Computed values

At the PBEsol+DMFT level, Sc<sub>3</sub>Zr<sub>3</sub>MnSb<sub>2</sub> (space group #189) (at p = 3 GPa) shows a largest persistent d-electron local moment in the paramagnet of 0.541 μ_B, a largest instantaneous d-shell moment m<sub>inst</sub> of 2.032 μ_B and a quasiparticle mass enhancement of 1.108.

According to PBEsol+DMFT, MoPt<sub>4</sub> (space group #87) (-1.2% isotropic strain within the (001) plane) has a largest persistent d-electron local moment in the paramagnet of 0.116 μ_B, a largest instantaneous d-shell moment m<sub>inst</sub> of 1.798 μ_B and a quasiparticle mass enhancement of 1.039.